With DFT (PBEsol), we obtain for TiPt2Al4 (R-3m) a computed VBM–CBM gap of 0.00 eV.
With DFT (r2SCAN), we obtain for CdZnTe2 (Pna21) a computed VBM–CBM gap of 1.46 eV.
Calculations on MgNb2S4 (Pnnm) with optB88-vdW yield a computed VBM–CBM gap of 0.48 eV.
Calculations on AmSb (americium antimonide) (R-3m) with hybrid DFT (HSE06) yield a computed VBM–CBM gap of 0.00 eV.